Simulation summary

1. initially clean Al(111) surface with Br at a coverage of 4.8 × 10¹⁴ cm⁻², recoil ejection of AlBr2 from the surface, kick along the outward normal to the group AlBr2 as a whole, which has 1 Al-Al and 1 Al-Br bonds to the surface and whose Al lies 0.98 Å below the highest atom, 0.83 nm² cell at 0 K, one trajectory after a recoil of 4.764 eV, the departing fragment being the kicked atoms with any ligands that hung on them, less any that have broken away: r2SCAN molecular dynamics F_restore on the departing fragment, t = 23.44 fs 1.16 eV/Å, F_restore on the departing fragment, t = 50.71 fs 1.46 eV/Å, F_restore on the departing fragment, t = 77.98 fs 1.67 eV/Å, F_restore on the departing fragment, t = 105.25 fs 1.73 eV/Å, F_restore on the departing fragment, t = 144.21 fs 1.36 eV/Å, F_restore on the departing fragment, t = 194.86 fs 1.02 eV/Å
2. initially bare monoclinic HfO2(-111), then modified (O replaced by 2 Br: 3.1 per nm²), recoil ejection of HfBr from the surface, kick along the outward normal to the group HfBr as a whole with ligands that it shared with its neighbours, which has 4 Hf-O, 1 Hf-Br and 1 Br-Hf bonds to the surface and whose Hf lies 2.50 Å below the highest atom, 1.31 nm² cell at 0 K, one trajectory after a recoil of 27.44 eV, the departing fragment being the kicked atoms with any ligands that hung on them, less any that have broken away: r2SCAN molecular dynamics F_restore on the departing fragment, t = 275.31 fs 1.55 eV/Å
3. (-111) facet of monoclinic ZrO₂, bare before replacement of O by 2 F at 6.8 nm⁻², recoil ejection of ZrF from the surface, ZrF (bridging ligands included) given a 14.21 eV kick normal to and out of the surface, 4 Zr-O, 3 Zr-F and 1 F-Zr bonds to the surface, Zr lying 2.95 Å below the top atom, 1.33 nm² lateral cell, 0 K, one MD run, desorbing fragment = kicked atoms with retained ligands, minus any that broke loose: r2SCAN molecular dynamics (remark: may be off, as the trajectory didn't conserve energy well) F_restore on the departing fragment, t = 10.39 fs 5.78 eV/Å, F_restore on the departing fragment, t = 22.52 fs 5.40 eV/Å, F_restore on the departing fragment, t = 36.25 fs 3.86 eV/Å, F_restore on the departing fragment, t = 50.49 fs 2.26 eV/Å, F_restore on the departing fragment, t = 67.66 fs 2.01 eV/Å, F_restore on the departing fragment, t = 86.18 fs 1.79 eV/Å
4. (100) silicon substrate, originally bare with buckled dimers in a p(2×2) pattern, that has taken up 6.8 × 10¹⁴ HBr/cm², recoil ejection of Br from the surface, kick along the outward normal to the Br atom, which has 1 Br-Si bond to the surface and is outermost, 1.18 nm² cell at 0 K, one trajectory after a recoil of 4.076 eV, the departing fragment being the kicked atoms with any ligands that hung on them, less any that have broken away: r2SCAN molecular dynamics (remark: may be off, as the trajectory didn't conserve energy well) F_restore on the departing fragment, t = 18.39 fs 1.80 eV/Å, F_restore on the departing fragment, t = 35.99 fs 2.12 eV/Å, F_restore on the departing fragment, t = 57.99 fs 2.01 eV/Å, F_restore on the departing fragment, t = 88.79 fs 0.05 eV/Å, F_restore on the departing fragment, t = 126.19 fs 2.14 eV/Å, F_restore on the departing fragment, t = 394.59 fs -0.32 eV/Å
5. amorphous InGaZnO₄ with surface OH, after rearrangement, recoil ejection of Ga(OH) from the surface, 16.61 eV recoil of Ga(OH) as a whole along the outward surface normal, 3 Ga-O bonds to the surface, Ga 2.48 Å below the highest atom, 1.16 nm² cell, 0 K, single trajectory, departing fragment = kicked atoms plus any ligands still attached, minus any atoms that broke away: r2SCAN molecular dynamics (remark: may be off, as the trajectory didn't conserve energy well; a learned potential made the glass) F_restore on the departing fragment, t = 8.73 fs 4.11 eV/Å, F_restore on the departing fragment, t = 17.73 fs 5.12 eV/Å, F_restore on the departing fragment, t = 28.23 fs 5.21 eV/Å, F_restore on the departing fragment, t = 38.73 fs 4.69 eV/Å, F_restore on the departing fragment, t = 52.23 fs 2.87 eV/Å, F_restore on the departing fragment, t = 65.73 fs 1.52 eV/Å